Crystal; Space group; Theory; Remark; Result
VMnNi2; I4/mmm; r²SCAN; metallic, and in good metals electrons carry most of the heat; "bulk over shear modulus 1.90; longitudinal sound speed 6.06 km/s; transverse sound speed 3.37 km/s; mean sound speed 3.75 km/s; Debye temperature 491 K; minimum lattice thermal conductivity 1.4 W/(m K)"
CsCaTaS4; P21/m; r²SCAN+rVV10; -; "field gradient Vzz (Cs) -5.08 ×10²¹ V/m²; field gradient's asymmetry (Cs) 0.83; quadrupole coupling size (Cs) 0.421 MHz; highest NQR line (Cs) 0.084 MHz; field gradient Vzz (Ca) 1.95 ×10²¹ V/m²; field gradient's asymmetry (Ca) 0.53"